[HISS] VZnAl2 [I-4m2] (remark: without LO-TO splitting): top zone-centre optical mode = 380 1/cm
[PET-OMAD-S (machine-learned potential)] zirconium nitride (ZrN) [P-62m, hexagonal] (remark: without LO-TO splitting): top zone-centre optical mode = 654 1/cm
[PBEsol] cubic antiperovskite Ca3GeO [Pm-3m], at 2 GPa (remark: without LO-TO splitting): top zone-centre optical mode = 368 1/cm
[PET-OMAD-S (machine-learned potential)] Ti3Pt3Ge2Si [I-4m2] (remark: without LO-TO splitting): top zone-centre optical mode = 333 1/cm
[rVV10] ordered In0.5Ga0.5Br3 [C2, monoclinic] (remark: without LO-TO splitting): top zone-centre optical mode = 203 1/cm
[r²SCAN] Ag2GeMoN4 [I-4, tetragonal], on the lattice of Na2GeMoN4 (remark: without LO-TO splitting): top zone-centre optical mode = 927 1/cm
[r²SCAN] F5HgRb2 [P4/mmm, tetragonal], on the lattice of Cs2HgF5 (remark: without LO-TO splitting): top zone-centre optical mode = 432 1/cm
[r²SCAN] Ga4HgSb4Te [R3m, rhombohedral], -1% uniaxial strain along [11-20] (remark: without LO-TO splitting): top zone-centre optical mode = 223 1/cm
[HSE06] Au5Mn [Cmmm, orthorhombic] (remark: without LO-TO splitting): top zone-centre optical mode = 167 1/cm
[PBEsol] Ca2F2S [P-3m1, trigonal] (remark: without LO-TO splitting): top zone-centre optical mode = 326 1/cm
[HSE03] AgNPdSr2 [P4/mmm, tetragonal] (remark: without LO-TO splitting): top zone-centre optical mode = 580 1/cm
[r²SCAN] SnSi6C [P3m1] (remark: without LO-TO splitting): top zone-centre optical mode = 599 1/cm